| Formula | Space group | System | Theory | Transport effective mass of electrons for n = 10²⁰ cm⁻³ at 300 K [m0] | Power factor S²σ at optimal electron doping at 300 K for a relaxation time of 10 fs [μW/(cm K²)] | Best-axis power factor S²σ at optimal electron doping at 300 K for a relaxation time of 10 fs [μW/(cm K²)] | Hole conductivity effective mass m*c (p = 10²⁰ cm⁻³, T = 300 K) [m0] | p-type power factor maximised over carrier concentration at 300 K for a 10 fs scattering time [μW/(cm K²)] | Doping-optimized p-type power factor along the most favorable axis at 300 K for a 10 fs scattering time [μW/(cm K²)] |
|---|---|---|---|---|---|---|---|---|---|
| Ag4KCsTe2Se | C2/m | temperature: 300, doping: 20 | r2SCAN with spin-orbit coupling | 0.57 | 2.2 | 3.7 | 0.44 | 5.6 | 14.8 |
| Bi2Au3Cs3 | R-3m | temperature: 300, doping: 20 | r2SCAN with spin-orbit coupling | 0.75 | 12.9 | 24.4 | 0.86 | 16.6 | 20.7 |
| InAuZn2O4 | R3m | temperature: 300, doping: 20 | r2SCAN with spin-orbit coupling | 0.35 | 2.0 | 2.0 | 0.72 | 36.5 | 54.7 |